Computed values

SevenNet-0+D3(BJ) (machine-learned potential) predicts that Hg4CsP2As [#123] (remark: without LO-TO splitting) has a highest zone-center phonon frequency of 221 cm-1.
PBEsol predicts that ordered In0.6Al0.4P [#119] (-1% biaxial strain in the (001) plane) (remark: without LO-TO splitting) has a highest zone-center phonon frequency of 430 cm-1.
r2SCAN predicts that the Ca-Hg compound CaHg2 [#74] (remark: doubtful; without LO-TO splitting) has a highest zone-center phonon frequency of 200 cm-1.
PET-OMat-S (machine-learned potential) gives CaAlSi [P4/nmm] (remark: without LO-TO splitting) a highest zone-center phonon frequency of 311 cm-1.
SevenNet-0 (machine-learned potential) predicts that ZnReO3 [R-3] (on the lattice of ZnMnO3) (remark: without LO-TO splitting) has a highest zone-center phonon frequency of 703 cm-1.
HSE06 predicts that Zn2Cd4Se2Te3S [#1] (remark: without LO-TO splitting) has a highest zone-center phonon frequency of 274 cm-1.
PBEsol gives the Mg-Ga-Bi compound MgGaBi [#216] (remark: without LO-TO splitting) a highest zone-center phonon frequency of 212 cm-1.
rVV10 predicts that HfSSe [#156] (remark: without LO-TO splitting) has a highest zone-center phonon frequency of 307 cm-1.